Zn-decorated Σ5 (310)[001] symmetric tilt GB in face-centred cubic Rh, 1.09 solute atoms per nm² by PBEsol (remark: the same calculation in r2SCAN missed its lab check) → ΔE_seg of the lowest-energy segregation site vs. the most stable bulk Rh site (negative = favourable) -0.20 eV